First-principles data

Within r2SCAN, MnFeB2 [Amm2] (remark: without LO-TO splitting) is found to have a highest phonon wavenumber at q = 0 (without LO–TO splitting) of 792 1/cm. Within PBEsol, Rb2SrSnS4 [I-42m] (lattice fixed to that of K2SrSnS4) is found to have a lowest q = 0 optical phonon frequency ν_opt (minus sign if imaginary) of 72.55 1/cm, an average electronic part of the relative permittivity of 4.921, a long-wavelength refractive index n_∞ averaged over polarisation directions of 2.218 and a birefringence Δn (n_e − n_o) of 0.080. Cd4S2SeTe [R3m] (+0.75% axial strain in the [1-100] direction) was studied in PET-OMAD-S (machine-learned potential), where its energy relative to the unstrained structure equals 0.195 meV per atom and its uniaxial stress (tension positive) equals 0.308 GPa. Within HISS, MgCd2Zn2O5 [R3m] (under biaxial strain of -1% in the (10-10) plane) is found to have a computed VBM–CBM gap of 2.62 eV. Mg3Zn4O7 [R3m] (under biaxial strain of +3% in the (0001) plane) was studied in PBEsol (remark: doubtful), where its average electronic part of the relative permittivity equals 4.244 and its long-wavelength refractive index n_∞ averaged over polarisation directions equals 2.060. Within LDA, Hf2RhAu3 [P4mm] (+1% uniaxial strain along [110]) is found to have a cell volume per atom of 17.1 Å^3/atom. CdZnSi2Sb2P2 [C2] was studied in HSE06, where its m_e* equals 0.18 m_e. half-Heusler NbFeSb (under biaxial strain of -1% in the (001) plane) was studied in PET-MAD-S 1.6 (machine-learned potential), where its energy relative to the unstrained structure equals 4.015 meV per atom and its mean in-plane stress (negative in compression) equals -3.720 GPa. A15 Cr3Pt [Pm-3n] (at 4.5 GPa) was studied in r2SCAN, where its cell parameter a equals 4.613 angstrom, its density ρ equals 11.88 g/cm³, its average nearest-neighbor distance equals 2.374 angstrom, its shortest Cr–X distance (X in the first shell) equals 2.306 angstrom, its longest Cr bond length in the first coordination shell equals 2.825 angstrom and its change in cell volume equals -1.546 %. In experiments on Cr3Pt (A15, Pm-3n) at ambient pressure, a = 4.706 Å. MgLuNO [P4/mmm] (lattice fixed to that of MgScNO) was studied in HSE06, where its computed VBM–CBM gap equals 1.58 eV. Within PET-MAD-S 1.6 (machine-learned potential), PbSi2Ge2 [Cm] is found to have a bulk modulus B of 63 GPa. Within LDA, FeMnNi [I4mm] (on the lattice of FePdNi) is found to have a total magnetic moment per atom of 1.97 μB/atom. Within MACE-MPA-0 (machine-learned potential), K2GeMoN4 [I-4] is found to have a bulk modulus B of 53 GPa. TiRuNiAl [P4mm] was studied in AM05, where its cell volume per atom equals 13.2 Å^3/atom. ZrNi4Ag [F-43m] (under biaxial strain of +1.2% in the (001) plane) was studied in PBEsol, where its basal-plane ρ_e-ph at 300 K equals 13.97 μΩ cm, its phonon-limited resistivity along the c axis at 300 K equals 13.39 μΩ cm, its λ equals 0.141 and its electronic mean free path ℓ at 300 K equals 9.378 nm. Si3GeSn2 [P3m1] (-1.5% biaxial strain in the (0001) plane) was studied in LDA, where its D(E) averaged from about 0.2 eV below to about 0.2 eV above E_F equals 0.017 states/eV per atom. Within optB86b-vdW+SOC, RePd8 [I4/mmm] is found to have a D(E) averaged from about 0.2 eV below to about 0.2 eV above E_F of 1.123 states/eV per atom. MgV2S6 [C2/m] was studied in PBEsol, where its cell parameter a equals 11.59 angstrom, its lattice parameter b equals 4.163 angstrom, its c equals 8.412 angstrom, its density ρ equals 2.654 g/cm³, its average nearest-neighbor distance equals 2.186 angstrom and its β (conventional cell) equals 100.9 °. Within HSE06, InGe2 [C2/m] (remark: doubtful) is found to have a formation enthalpy of 0.31 eV/atom. Within HSEsol, GaAl5PAs5 [P3m1] is found to have a cell volume per atom of 22.0 Å^3/atom. LaLu3S4TeSe [P1] was studied in HSE06, where its formation enthalpy equals -2.13 eV/atom. VNbC2 [P-6m2] was studied in r2SCAN+SOC, where its D(E) averaged from about 0.2 eV below to about 0.2 eV above E_F equals 0.565 states/eV per atom and its ⟨v_F⟩ equals 4.533 10⁵ m/s. PtCuAg2 [P4mm] was studied in PBEsol, where its D(E) averaged from about 0.2 eV below to about 0.2 eV above E_F equals 0.362 states/eV per atom, its ⟨v_F⟩ equals 8.169 10⁵ m/s, its arithmetic mean of the Voigt and Reuss shear moduli equals 49.79 GPa, its Hill-averaged Young's modulus equals 135.4 GPa, its second-order elastic constant C11 equals 241.4 GPa and its second-order elastic constant C12 equals 103.0 GPa. Ti5Ir [Cmmm] was studied in HSE06 (remark: without LO-TO splitting), where its highest phonon wavenumber at q = 0 (without LO–TO splitting) equals 308 1/cm. In2GaAlP4 [Pm] was studied in PBEsol, where its cell volume per atom equals 22.8 Å^3/atom. Mg2S3O [P21] was studied in r2SCAN+D3(BJ)-ATM, where its formation enthalpy equals -1.34 eV/atom. Within r2SCAN, Ca2MgNBi [P4/mmm] is found to have a cell volume per atom of 21.2 Å^3/atom. Ac4SeS3Cl4 [P-43m] was studied in r2SCAN, where its density ρ equals 5.676 g/cm³, its average nearest-neighbor distance equals 3.063 angstrom, its cell parameter a equals 7.103 angstrom, its average nearest-neighbor distance around S (CN = 4) equals 3.064 angstrom and its average nearest-neighbor distance around Se (CN = 4) equals 3.113 angstrom. Within HSE06, Si6C3Sn2Ge [Fmm2] is found to have a m_e* of 0.21 m_e. YSH [P63/mmc] (under biaxial strain of -1% in the (11-20) plane) was studied in PET-OMat-S (machine-learned potential), where its cell volume per atom equals 15.0 Å^3/atom. Cs2NaRhI4Br2 [C2/m] was studied in r2SCAN, where its formation enthalpy equals -1.38 eV/atom. tetragonal YOF [P4/nmm] was studied in PBEsol, where its lowest q = 0 optical phonon frequency ν_opt (minus sign if imaginary) equals 131.2 1/cm, its average electronic part of the relative permittivity equals 3.454, its long-wavelength refractive index n_∞ averaged over polarisation directions equals 1.858 and its birefringence Δn (n_e − n_o) equals -0.132. When YOF (P4/nmm) is measured, the refractive index is 1.682 (tetragonal, at 589 nm, least principal value).